Simulation summary

| Compound | Space group | Method | Lowest optical phonon at the zone centre (negative if imaginary) [cm⁻¹] |
|---|---|---|---|
| Sn3Si7 | R3m | r2SCAN | 47.54 |